DFT results

According to HSE06+MBD-FI, Pb3Bi2Se6 [R-3m] (scheme: MBD-FI, parts: layers) has an exfoliation energy in HSE06+MBD-FI of 11.1 meV/Å².
According to HSE06+MBD-FI (on r2SCAN+rVV10's structures, with its gain from restacking), rhombohedral ScSb3Te6 [R-3m] (scheme: MBD-FI, parts: layers) has an exfoliation energy in HSE06+MBD-FI of 16.0 meV/Å².